* adsorbed CH2NC on Rh(111): rev-vdW-DF2 nearest-neighbour C_ads–Rh_surf distance 2.00 Å, largest C-N bond length inside the adsorbate 1.33 Å, largest C-H bond length inside the adsorbate 1.10 Å